| compound | space group | functional | real relative permittivity (n² − k²) at 633 nm | Im(ε) at 633 nm |
|---|---|---|---|---|
| MgTaRuRh | F-43m | r²SCAN | 4.3 | 21 |